Calculated properties

1. gas-phase reaction TiCl4 + cyclo[CH2SiH2CH2SiH2] → Ti(CH2SiH2CH2SiH2Cl)Cl3, second reactant: a molecular model of a carbosilane ring of two Si; surface modeled: a low-k organosilicate: PW6B95-D3(BJ)//ωB97X-D3(BJ) (remark: not checked against measurements; another of the model's groups binds in the highest saddle, which may lie too low) enthalpy of activation at 298 K (singlet pathway, from separated reactants) 110.9 kJ mol⁻¹
2. one W atom on free-standing monolayer 1H-MoS2 with O in place of one S of the upper face: HSE06+rVV10 on r2SCAN+rVV10 geometries (remark: not checked against measurements; the atom pulls one of the sheet's from its place; assumes that the spin changes freely; a lower state that displaces an atom of the sheet isn't counted) barrier to cross the sheet from its most stable binding site 3.41 eV
3. amorphous InGaZnO_x (In/Ga/Zn molar ratio 3/2/1), Ga atom (bonded to 4 O at 1.78 to 1.91 Å), quenched sample no. 2, free of defects: r2SCAN with semicore states (remark: such values missed their lab check; a learned potential made the glass) ⁷¹Ga NMR quadrupolar coupling parameter C_Q -26.9 MHz
4. elemental silicon, Au at an interstitial site, spin-polarized, total moment 0 μB at charge state +1 and 1 μB at charge state 0: HISS (remark: one charge is never the lowest (negative U)) ΔQ (+1/0) 16.40 amu^½ Å, maximum ionic displacement between the +1 and 0 charge states 1.14 angstrom
5. one Cd interstitial in FSG (SiOF) with 7% F, defect charge +2, EF at mid-gap, mean over cells (lowest-energy site in each): HSE06 on r2SCAN geometries (remark: not checked against measurements; the glass is a bond-switching model) solution energy (atomic Cd reference) 1.81 eV
6. Si–H bond cleavage by H2O in the Si(SiH3)(SnH3)(OH)–H cluster model of SiGeSn in aqueous solution, alternative associative route rather than the lowest found, in neat water with 3 additional explicit waters: ωB97M-V/SMD//B3LYP-D4 (remark: this method missed its lab check; a structure keeps a stray imaginary mode) free energy of activation ΔG_act (25 °C, max. rise from reactants or any prior minimum) 113.6 kJ mol⁻¹
7. gas-phase reaction ZnI2 → Zn + I2: optB88-vdW//PBE0-D3(BJ) (remark: not checked against measurements) reaction enthalpy ΔrH at T = 298 K 225.0 kJ mol⁻¹
8. isolated neutral Mn–As atom pair, most stable electronic state found within the spin-unrestricted approach: scalar-relativistic MP2 (remark: unlike r2SCAN's) Nα − Nβ at R = 1.3 Å 6, Nα − Nβ at R = 1.4 Å 0.00, Nα − Nβ at R = 1.5 Å 0.00, Nα − Nβ at R = 1.6 Å 2
9. Me-amd adsorbed on Al/Rh-terminated RhAl(110), Me-amd: N,N'-dimethylacetamidinate: rev-vdW-DF2 (remark: this method missed its lab check) E_f [CH4(g)/NH3(g)/H2(g) reference] 3.16 eV
10. bare Mo(110), reaction MoCl5 → MoCl4* + Cl* at a full inhibitor layer of pyridine (bound by pyridine → C5H4N* + ½ H2; 4.6 per nm²), 1.54 nm² cell, gas at 10 Pa: transition-state theory on rev-vdW-DF2//r2SCAN+rVV10 (remark: not checked against measurements; each molecule is taken to wait as the bound ion; the adsorbed precursor is ionized, so this holds only at about one per cell; with estimated vibrations) log10 of the forward turnover frequency in s⁻¹ at 400 °C, neglecting the reverse reaction 4.1
11. gas-phase reaction NCl → N + Cl: a collision-limit estimate on CCSD(T)//PBE0-D3(BJ) (remark: not checked against measurements) log10 of an upper bound on the high-pressure rate constant in s⁻¹ at 200 °C -12.7, log10 of an upper bound on the high-pressure rate constant in s⁻¹ at 300 °C -7.9, log10 of an upper bound on the high-pressure rate constant in s⁻¹ at 400 °C -4.4
12. ytterbium-doped Hf0.5Zr0.5O2 in the polar Pca2_1 phase, Yb on 12.5% of cation sites with compensating V_O on 3.12% of O sites, zero external stress, one special quasi-random Hf14Zr14Yb4O62 cell, domain-wall-free switching with interchange of the spacer and polar layers: r2SCAN+rVV10 mean anion–cation relative displacement 0.454 angstrom, average dynamical charge per anion along the switching path -1.99 e